Simulation summary

Hf2N2S (I4/mmm) / SG4 / lowest zone-centre optic mode frequency (negative when imaginary): 12.40 cm^-1
carbon dioxide (CO2) (Pnma), pressurized to 2 GPa / PET-OMAD-S+D3(BJ) (machine-learned potential) / lowest zone-centre optic mode frequency (negative when imaginary): 46.97 cm^-1
CH2N4 (P1), at 2 GPa / rVV10 / lowest zone-centre optic mode frequency (negative when imaginary): 141.7 cm^-1
Y3PdAl5 (P-62m) / PET-MAD-S 1.6 (machine-learned potential) / lowest zone-centre optic mode frequency (negative when imaginary): 112.5 cm^-1
Sr2AlO3H (I4mm), +1.5% biaxial strain in the (110) plane / DFT-r2SCAN / lowest zone-centre optic mode frequency (negative when imaginary): 122.7 cm^-1 / relative permittivity εr (electronic contribution, averaged over directions): 3.513 / mean long-wavelength refractive index: 1.874
LaNiAl4Ge2 (R-3m), +2% biaxial strain in the (0001) plane, other dimensions held / MACE-MPA-0 (machine-learned potential) / lowest zone-centre optic mode frequency (negative when imaginary): 62.50 cm^-1
Al3AsGaSb3 (P3m1), uniaxial [0001] strain of +2.4%, laterally clamped / DFT-PBEsol / lowest zone-centre optic mode frequency (negative when imaginary): 41.86 cm^-1
ordered In0.5Ga0.5S (Pmn2_1), uniaxial strain ∥ [010]: -0.8% / DFT-r2SCAN / lowest zone-centre optic mode frequency (negative when imaginary): 51.77 cm^-1 / average lattice thermal conductivity at 300 K: 6.849 W/(m·K) / κl,avg (300 K, no isotope scattering): 6.892 W/(m·K)
BaLaO6Sn2 (Fm-3m) / DFT-PBEsol / lowest zone-centre optic mode frequency (negative when imaginary): -213.6 cm^-1
ordered Sn0.125Ge0.25Si0.625 (P3m1) / DFT-HSE06 / lowest zone-centre optic mode frequency (negative when imaginary): 50.77 cm^-1
Cl2Cs (I4/mmm) / DFT-PBEsol / lowest zone-centre optic mode frequency (negative when imaginary): 20.29 cm^-1 / relative permittivity εr (electronic contribution, averaged over directions): 3.216 / mean long-wavelength refractive index: 1.793 / signed birefringence (nε − nω): 0.680
Ba3NiO4 (R-3c), uniaxial strain ∥ [11-20]: +2.4% / DFT-PBEsol / lowest zone-centre optic mode frequency (negative when imaginary): 59.01 cm^-1